Q: What does r2SCAN meta-GGA give for RhPtAu2 (space group P4mm)?
A: The nearest neighbours (Rh–Pt) is 2.70 Å and the nearest neighbours (Au–Au) is 2.82 Å.

Q: What does r2SCAN meta-GGA give for ScZr2Fe9 (space group R-3m, No. 166)?
A: The nearest neighbours (Fe–Fe) is 2.44 Å, the nearest neighbours (Zr–Fe) is 2.86 Å and the nearest neighbours (Sc–Fe) is 2.88 Å.

Q: What does r2SCAN meta-GGA give for Y3Sc5 (space group Pmm2)?
A: The nearest neighbours (Sc–Sc) is 3.26 Å, the nearest neighbours (Y–Sc) is 3.39 Å and the nearest neighbours (Y–Y) is 3.44 Å.

Q: What does r2SCAN meta-GGA give for Mg15Ga (space group P-6m2)?
A: The nearest neighbours (Mg–Ga) is 3.08 Å and the nearest neighbours (Mg–Mg) is 3.10 Å.

Task: estimate the r2SCAN meta-GGA result for Sc4AuZn3 (space group P4/mmm, No. 123).
Answer: nearest neighbours (Sc–Zn) 2.87 Å and nearest neighbours (Sc–Au) 2.91 Å

Q: What does r²SCAN+U give for EuNpO4 (space group R-3m, No. 166)?
A: The nearest neighbours (Np–O) is 2.10 Å and the nearest neighbours (Eu–O) is 2.38 Å.

Q: What does r²SCAN+rVV10 give for Rb3Ce2YTe6 (space group C2/m)?
A: The nearest neighbours (Y–Te) is 3.12 Å, the nearest neighbours (Ce–Te) is 3.21 Å and the nearest neighbours (Rb–Te) is 3.61 Å.

Q: What does r²SCAN+rVV10 give for KPHSe3 (space group C2/m, No. 12)?
A: The nearest neighbours (H–Se) is 1.76 Å, the nearest neighbours (P–Se) is 2.13 Å and the nearest neighbours (K–Se) is 3.37 Å.

Task: estimate the r2SCAN meta-GGA result for La2Pt3InGa4 (space group P-4m2).
Answer: nearest neighbours (Pt–Ga) 2.47 Å, nearest neighbours (In–Ga) 2.68 Å and nearest neighbours (La–Ga) 3.32 Å

Task: estimate the r2SCAN meta-GGA result for Ti5Co4Ir (space group P4/mmm, No. 123).
Answer: nearest neighbours (Ti–Co) 2.58 Å and nearest neighbours (Ti–Ir) 2.69 Å

Task: estimate the r²SCAN+rVV10 result for KGaHfCl6 (space group P-31c, No. 163).
Answer: nearest neighbours (Hf–Cl) 2.46 Å, nearest neighbours (Ga–Cl) 3.01 Å and nearest neighbours (K–Cl) 3.08 Å

Task: estimate the r2SCAN meta-GGA result for Mg2Pd3Zn3 (space group Pmmm, No. 47).
Answer: nearest neighbours (Mg–Pd) 2.66 Å, nearest neighbours (Pd–Zn) 2.66 Å and nearest neighbours (Zn–Zn) 2.71 Å